Crystal & Space group & Case & Method & Remark & Result \\
\hline
Cd2GeAs4 & No. 62 & interstitial hydrogen atom (H_i) & a hydrogen-like model (on r2SCAN's band mass) & a hydrogen-like estimate & donor level below the CBM (HSE06) 0.01 eV; deepest defect transition level measured from the nearer of the VBM and CBM (HSE06) 0.01 eV \\
Ca2Bi2O5 & No. 2 & zinc-for-bismuth substitution (ZnBi) & the study of a defect in HSE06 (with r2SCAN's lattice and size correction) & - & donor level below the CBM (HSE06) 2.66 eV; HSE06 acceptor ionisation energy of the defect, measured from the top of the valence band 1.23 eV; deepest defect transition level measured from the nearer of the VBM and CBM (HSE06) 1.23 eV \\
Ti3Sn2O10 & No. 35 & antimony-for-tin substitution (SbSn) & the study of a defect in HSE06 (with r2SCAN's lattice and size correction) & - & donor level below the CBM (HSE06) 0.48 eV; deepest defect transition level measured from the nearer of the VBM and CBM (HSE06) 0.48 eV \\
Ge3F8 & No. 14 & selenium-for-germanium substitution (SeGe) & the study of a defect in HSE06 (with r2SCAN+rVV10's lattice and size correction) & - & donor level below the CBM (HSE06) 3.79 eV; HSE06 acceptor ionisation energy of the defect, measured from the top of the valence band 2.94 eV; deepest defect transition level measured from the nearer of the VBM and CBM (HSE06) 2.94 eV \\
ZrTi2O6 & No. 1 & interstitial copper atom (Cu_i) & the study of a defect in HSE06 (with r2SCAN's lattice and size correction) & - & donor level below the CBM (HSE06) 0.75 eV; deepest defect transition level measured from the nearer of the VBM and CBM (HSE06) 1.44 eV \\
smirnite (Bi2O2(TeO3)) & - & hafnium-for-bismuth substitution (HfBi) & the study of a defect in HSE06 (with r2SCAN+rVV10's lattice and size correction) & - & donor level below the CBM (HSE06) 0.70 eV; HSE06 acceptor ionisation energy of the defect, measured from the top of the valence band 2.60 eV; deepest defect transition level measured from the nearer of the VBM and CBM (HSE06) 0.70 eV \\
Tm2TiO5 & Pnma & interstitial Na & the study of a defect in HSE06 (with r2SCAN's lattice and size correction) & 4f levels left out & donor level below the CBM (HSE06) 0.77 eV; deepest defect transition level measured from the nearer of the VBM and CBM (HSE06) 0.77 eV \\
C6O2F4 (tetrafluorobenzoquinone) & No. 14 & sulfur-for-carbon substitution (SC) & the study of a defect in HSE06 (with r2SCAN+rVV10's lattice and size correction) & - & donor level below the CBM (HSE06) 2.26 eV; deepest defect transition level measured from the nearer of the VBM and CBM (HSE06) 0.56 eV \\
Sc4Ti3O12 & No. 2 & interstitial sodium atom (Na_i) & the study of a defect in HSE06 (with r2SCAN's lattice and size correction) & - & donor level below the CBM (HSE06) 0.99 eV; deepest defect transition level measured from the nearer of the VBM and CBM (HSE06) 0.99 eV \\
Bi2SnS4 & R-3m & Mn on Sn's site & the study of a defect in HSE06 (with r2SCAN+rVV10's lattice and size correction) & - & donor level below the CBM (HSE06) 0.67 eV; deepest defect transition level measured from the nearer of the VBM and CBM (HSE06) 0.35 eV \\
Ca3GeO & No. 62 & arsenic-for-germanium substitution (AsGe) & a hydrogen-like model (on r2SCAN's band mass) & a hydrogen-like estimate & donor level below the CBM (HSE06) 0.00 eV; deepest defect transition level measured from the nearer of the VBM and CBM (HSE06) 0.00 eV \\
Ba3W2O9 & No. 167 & scandium-for-barium substitution (ScBa) & the study of a defect in HSE06 (with r2SCAN's lattice and size correction) & - & donor level below the CBM (HSE06) 1.28 eV; HSE06 acceptor ionisation energy of the defect, measured from the top of the valence band 3.80 eV; deepest defect transition level measured from the nearer of the VBM and CBM (HSE06) 1.28 eV \\
Bi2Se2S & No. 62 & cadmium-for-bismuth substitution (CdBi) & the study of a defect in HSE06 (with r2SCAN+rVV10's lattice and size correction) & - & donor level below the CBM (HSE06) 0.91 eV; HSE06 acceptor ionisation energy of the defect, measured from the top of the valence band 0.68 eV; deepest defect transition level measured from the nearer of the VBM and CBM (HSE06) 0.68 eV \\
BiInS3 & No. 11 & tungsten-for-bismuth substitution (WBi) & the study of a defect in HSE06 (in r2SCAN+rVV10's lattice) & - & donor level below the CBM (HSE06) 0.85 eV; deepest defect transition level measured from the nearer of the VBM and CBM (HSE06) 0.85 eV \\
CaTiGeO5 & No. 15 & indium-for-calcium substitution (InCa) & the study of a defect in HSE06 (with r2SCAN's lattice and size correction) & - & donor level below the CBM (HSE06) 0.74 eV; HSE06 acceptor ionisation energy of the defect, measured from the top of the valence band 3.78 eV; deepest defect transition level measured from the nearer of the VBM and CBM (HSE06) 0.74 eV \\
BaSr3Ti4O12 & I4mm & In on Sr's site & the study of a defect in HSE06 (with r2SCAN's lattice and size correction) & - & donor level below the CBM (HSE06) 0.87 eV; HSE06 acceptor ionisation energy of the defect, measured from the top of the valence band 2.75 eV; deepest defect transition level measured from the nearer of the VBM and CBM (HSE06) 0.87 eV \\
Y5ScN6 & No. 12 & zirconium-for-yttrium substitution (ZrY) & a hydrogen-like model (on r2SCAN's band mass) & a hydrogen-like estimate & donor level below the CBM (HSE06) 0.00 eV; deepest defect transition level measured from the nearer of the VBM and CBM (HSE06) 0.00 eV \\
hexagonal strontium monoaluminate & No. 173 & tin-for-aluminum substitution (SnAl) & the study of a defect in HSE06 (with r2SCAN's lattice and size correction) & - & donor level below the CBM (HSE06) 1.93 eV; HSE06 acceptor ionisation energy of the defect, measured from the top of the valence band 3.91 eV; deepest defect transition level measured from the nearer of the VBM and CBM (HSE06) 1.93 eV \\
skippenite (Bi2TeSe2) & R-3m & Bi vacancy & the study of a defect in HSE06 (with r2SCAN+rVV10's lattice and size correction) & - & donor level below the CBM (HSE06) 0.64 eV; HSE06 acceptor ionisation energy of the defect, measured from the top of the valence band 0.53 eV; deepest defect transition level measured from the nearer of the VBM and CBM (HSE06) 0.53 eV \\
beta-HgS & F-43m & Cd on S's site & a hydrogen-like model (on r2SCAN+rVV10's band mass) & a hydrogen-like estimate & donor level below the CBM (HSE06) 0.00 eV; deepest defect transition level measured from the nearer of the VBM and CBM (HSE06) 0.01 eV \\
LuGG garnet & - & niobium-for-gallium substitution (NbGa) & the study of a defect in HSE06 (with r2SCAN's lattice and size correction) & - & donor level below the CBM (HSE06) 0.80 eV; deepest defect transition level measured from the nearer of the VBM and CBM (HSE06) 1.75 eV \\
Mg2CdZnSe4 & No. 121 & titanium-for-cadmium substitution (TiCd) & the study of a defect in HSE06 (with r2SCAN+rVV10's lattice and size correction) & - & donor level below the CBM (HSE06) 1.02 eV; deepest defect transition level measured from the nearer of the VBM and CBM (HSE06) 1.02 eV \\
Al4SbAs3 & P-43m & Cl on Sb's site & the study of a defect in HSE06 (with r2SCAN+rVV10's lattice and size correction) & - & donor level below the CBM (HSE06) 0.04 eV; deepest defect transition level measured from the nearer of the VBM and CBM (HSE06) 0.15 eV \\
Zn2SnGeN4 & No. 31 & manganese-for-zinc substitution (MnZn) & the study of a defect in HSE06 (with r2SCAN's lattice and size correction) & - & donor level below the CBM (HSE06) 1.35 eV; deepest defect transition level measured from the nearer of the VBM and CBM (HSE06) 0.62 eV \\
BeCdSi2P4 & I-4 & Rh on Be's site & the study of a defect in HSE06 (with r2SCAN's lattice and size correction) & - & donor level below the CBM (HSE06) 1.61 eV; HSE06 acceptor ionisation energy of the defect, measured from the top of the valence band 1.17 eV; deepest defect transition level measured from the nearer of the VBM and CBM (HSE06) 0.89 eV \\
Ge4SeS3 & P-1 & Al on Ge's site & the study of a defect in HSE06 (with r2SCAN+rVV10's lattice and size correction) & - & donor level below the CBM (HSE06) 0.79 eV; HSE06 acceptor ionisation energy of the defect, measured from the top of the valence band 0.85 eV; deepest defect transition level measured from the nearer of the VBM and CBM (HSE06) 0.79 eV \\
scheelite-type strontium tungsten oxide & - & cobalt-for-strontium substitution (CoSr) & the study of a defect in HSE06 (with r2SCAN's lattice and size correction) & - & donor level below the CBM (HSE06) 5.44 eV; HSE06 acceptor ionisation energy of the defect, measured from the top of the valence band 4.77 eV; deepest defect transition level measured from the nearer of the VBM and CBM (HSE06) 1.37 eV \\
Pb3TiO5 & No. 4 & interstitial sodium atom (Na_i) & the study of a defect in HSE06 (with r2SCAN's lattice and size correction) & - & donor level below the CBM (HSE06) 0.87 eV; HSE06 acceptor ionisation energy of the defect, measured from the top of the valence band 2.71 eV; deepest defect transition level measured from the nearer of the VBM and CBM (HSE06) 0.87 eV \\
I-copper(I) tetrathiomolybdate & - & vacant molybdenum site (VMo) & the study of a defect in HSE06 (with r2SCAN+rVV10's lattice and size correction) & - & donor level below the CBM (HSE06) 1.73 eV; HSE06 acceptor ionisation energy of the defect, measured from the top of the valence band 1.07 eV; deepest defect transition level measured from the nearer of the VBM and CBM (HSE06) 0.92 eV \\
Mg5CdS6 & No. 12 & vanadium-for-magnesium substitution & the study of a defect in HSE06 (with r2SCAN's lattice and size correction) & - & donor level below the CBM (HSE06) 1.89 eV; deepest defect transition level measured from the nearer of the VBM and CBM (HSE06) 1.18 eV \\
Sc2TiO5 & No. 36 & antisite scandium on the titanium sublattice (ScTi) & the study of a defect in HSE06 (with r2SCAN's lattice and size correction) & - & donor level below the CBM (HSE06) 4.07 eV; HSE06 acceptor ionisation energy of the defect, measured from the top of the valence band 0.96 eV; deepest defect transition level measured from the nearer of the VBM and CBM (HSE06) 0.96 eV \\
Bi7Ta3O18 & C2/m & W on Ta's site & the study of a defect in HSE06 (with r2SCAN's lattice and size correction) & - & donor level below the CBM (HSE06) 0.89 eV; deepest defect transition level measured from the nearer of the VBM and CBM (HSE06) 0.89 eV \\